DFT results

According to GGA-PBE, monoclinic TiPtS$_4$ (titanium platinum sulfide) (P2/m) (at 4.5 GPa) has a theoretical band gap of 0.00 eV.

At the GGA-PBE level, trigonal CaSnPbCl$_6$ (calcium tin lead chloride) (P312) (+1.2% biaxial strain in the (0001) plane) shows a hole mass (harmonic mean over directions) of 0.854 m_e.

According to PBE+D3(BJ), trigonal ordered WS$_{1.25}$Se$_{0.75}$ (P3m1) (-1.5% biaxial strain in the (0001) plane) has a hole mass (harmonic mean over directions) of 0.955 m_e, an energy relative to the unstrained cell of 7.881 meV/atom and a mean in-plane stress, positive in tension of -4.477 GPa.

At the GGA-PBEsol level, NbWTi₂O₈ (Pm, no. 6) (biaxially strained by +3.6% in the (100) plane) shows a lattice constant a of 4.536 Å, a lattice constant b of 2.995 Å, a lattice constant c of 9.842 Å, a density of 6.215 g/cm³, a mean distance to the nearest neighbour of 1.970 Å and a shortest distance from O to its first shell of neighbours of 1.925 Å.